Task: estimate the DFT-r2SCAN result for Sr3YGaO6 [R-3c].
Answer: density 5.51 g/cm³, energy above competing phases 20 meV/atom and cohesive energy 5.68 eV/atom

Task: estimate the r²SCAN+rVV10 result for Th2COSe [P6_3mc].
Answer: density 9.17 g/cm³, energy above competing phases 37 meV/atom and cohesive energy 7.38 eV/atom

Task: estimate the DFT-PBE result for LaIr2Sn2 [P4/nmm].
Answer: density 11.32 g/cm³, energy above competing phases 16 meV/atom, cohesive energy 5.63 eV/atom and states at Fermi level 0.58 per eV per atom

Task: estimate the r²SCAN+rVV10 result for tantalum oxide dichloride [P2/m].
Answer: density 5.11 g/cm³, energy above competing phases 15 meV/atom and cohesive energy 5.60 eV/atom

Task: estimate the DFT-r2SCAN result for Y2CoGe6 [Amm2].
Answer: density 6.48 g/cm³, cohesive energy 4.50 eV/atom and states at Fermi level 0.43 per eV per atom

Q: What does DFT-r2SCAN give for CaAg2 [Imma]?
A: The density is 6.15 g/cm³, the energy above competing phases is -27 meV/atom, the cohesive energy is 2.89 eV/atom and the states at Fermi level is 0.36 per eV per atom.

Q: What does DFT-r2SCAN give for K5Na(IO3)6 [P1]?
A: The density is 4.02 g/cm³, the energy above competing phases is 9 meV/atom and the cohesive energy is 3.12 eV/atom.

Q: What does DFT-r2SCAN give for PbLu3V4O16 [I-4]?
A: The density is 6.32 g/cm³, the energy above competing phases is 37 meV/atom and the cohesive energy is 6.23 eV/atom.

Q: What does r²SCAN+rVV10 give for LaAlN2 [P2_1/c]?
A: The density is 5.52 g/cm³, the energy above competing phases is 67 meV/atom and the cohesive energy is 5.98 eV/atom.

Q: What does DFT-r2SCAN give for AgHg [P-3m1]?
A: The density is 12.32 g/cm³, the energy above competing phases is 62 meV/atom, the cohesive energy is 1.60 eV/atom and the states at Fermi level is 0.23 per eV per atom.

Task: estimate the DFT-r2SCAN result for La2Os2Br [P-6m2].
Answer: density 8.86 g/cm³, cohesive energy 5.90 eV/atom and states at Fermi level 1.147 per eV per atom

Q: What does DFT-r2SCAN give for NbGeAs [P4/nmm]?
A: The density is 7.82 g/cm³, the energy above competing phases is 22 meV/atom, the cohesive energy is 4.90 eV/atom and the states at Fermi level is 0.31 per eV per atom.